DFT results

LiScO2 (space group Pnma), temperature: 300, grain: 20 by Boltzmann equation in r²SCAN+rVV10 => BTE-calculated mean phonon thermal conductivity κph at 300 K using the r²SCAN functional 5.24 W m-1 K-1, smallest principal value of the lattice thermal conductivity tensor at 300 K from the Boltzmann transport equation with r²SCAN 3.75 W m-1 K-1, highest-to-lowest directional ratio of lattice thermal conductivity κl at 300 K obtained by solving the BTE with r2SCAN force constants 1.76, mean ratio of phonon line width to phonon frequency at 300 K (DFT-BTE, r2SCAN) 3.58 %, relative coherence contribution to the lattice thermal conductivity at 300 K (BTE, r2SCAN) 13.07 %, average κ_lat (r2SCAN+vdW, 300 K, grain size 20 nm) 3.4 W m-1 K-1
YRhTe (space group F-43m, no. 216), temperature: 300 by Boltzmann equation in r²SCAN+rVV10 => BTE-calculated mean phonon thermal conductivity κph at 300 K using the r²SCAN functional 7.91 W m-1 K-1, smallest principal value of the lattice thermal conductivity tensor at 300 K from the Boltzmann transport equation with r²SCAN 7.91 W m-1 K-1, highest-to-lowest directional ratio of lattice thermal conductivity κl at 300 K obtained by solving the BTE with r2SCAN force constants 1.00, mean ratio of phonon line width to phonon frequency at 300 K (DFT-BTE, r2SCAN) 0.68 %, relative coherence contribution to the lattice thermal conductivity at 300 K (BTE, r2SCAN) 0.70 %
Ca2Y3In3Te8 (space group R-3m, no. 166), temperature: 300 by Boltzmann equation in r²SCAN => BTE-calculated mean phonon thermal conductivity κph at 300 K using the r²SCAN functional 1.41 W m-1 K-1, smallest principal value of the lattice thermal conductivity tensor at 300 K from the Boltzmann transport equation with r²SCAN 1.40 W m-1 K-1, highest-to-lowest directional ratio of lattice thermal conductivity κl at 300 K obtained by solving the BTE with r2SCAN force constants 1.01, mean relative phonon linewidth at 300 K (r2SCAN) 2.5 %, relative coherence contribution to the lattice thermal conductivity at 300 K (BTE, r2SCAN) 13.87 %
Pb4Sn2TaSbO13 (space group P21, no. 4), temperature: 300 by Boltzmann equation in r²SCAN => BTE-calculated mean phonon thermal conductivity κph at 300 K using the r²SCAN functional 0.97 W m-1 K-1, smallest principal value of the lattice thermal conductivity tensor at 300 K from the Boltzmann transport equation with r²SCAN 0.88 W m-1 K-1, highest-to-lowest directional ratio of lattice thermal conductivity κl at 300 K obtained by solving the BTE with r2SCAN force constants 1.16, mean relative phonon linewidth at 300 K (r2SCAN) 6.5 %, relative coherence contribution to the lattice thermal conductivity at 300 K (r2SCAN) 67 %
HfGeO4 (space group I41/amd), temperature: 300 by Boltzmann equation in r²SCAN => BTE-calculated mean phonon thermal conductivity κph at 300 K using the r²SCAN functional 12.94 W m-1 K-1, smallest principal value of the lattice thermal conductivity tensor at 300 K from the Boltzmann transport equation with r²SCAN 12.27 W m-1 K-1, highest-to-lowest directional ratio of lattice thermal conductivity κl at 300 K obtained by solving the BTE with r2SCAN force constants 1.16, mean ratio of phonon line width to phonon frequency at 300 K (DFT-BTE, r2SCAN) 1.38 %, relative coherence contribution to the lattice thermal conductivity at 300 K (BTE, r2SCAN) 2.85 %
Pb3BiNiNb3O13 (space group Pc, no. 7), temperature: 300 by Boltzmann equation in r²SCAN (remark: without scattering by spins) => BTE-calculated mean phonon thermal conductivity κph at 300 K using the r²SCAN functional 1.19 W m-1 K-1, smallest principal value of the lattice thermal conductivity tensor at 300 K from the Boltzmann transport equation with r²SCAN 1.04 W m-1 K-1, highest-to-lowest directional ratio of lattice thermal conductivity κl at 300 K obtained by solving the BTE with r2SCAN force constants 1.33
Pd3P4S2 (space group Pbca), temperature: 300 by Boltzmann equation in r²SCAN+rVV10 => BTE-calculated mean phonon thermal conductivity κph at 300 K using the r²SCAN functional 21.09 W m-1 K-1, lowest directional κL at 300 K (r2SCAN+vdW) 3.94 W m-1 K-1, highest-to-lowest directional ratio of lattice thermal conductivity κl at 300 K obtained by solving the BTE with r2SCAN force constants 7.71, mode-averaged phonon linewidth normalized by frequency at 300 K in r2SCAN with van der Waals corrections 0.5 %, relative coherence contribution to the lattice thermal conductivity at 300 K (BTE, r2SCAN) 0.52 %
ScRhO3 (space group R3c, no. 161), temperature: 300, grain: 20 by Boltzmann equation in r²SCAN => BTE-calculated mean phonon thermal conductivity κph at 300 K using the r²SCAN functional 25.15 W m-1 K-1, smallest principal value of the lattice thermal conductivity tensor at 300 K from the Boltzmann transport equation with r²SCAN 22.92 W m-1 K-1, highest-to-lowest directional ratio of lattice thermal conductivity κl at 300 K obtained by solving the BTE with r2SCAN force constants 1.29, mean ratio of phonon line width to phonon frequency at 300 K (DFT-BTE, r2SCAN) 0.86 %, relative coherence contribution to the lattice thermal conductivity at 300 K (BTE, r2SCAN) 1.05 %, r²SCAN κl,avg at T = 300 K and grain size d = 20 nm 7.7 W m-1 K-1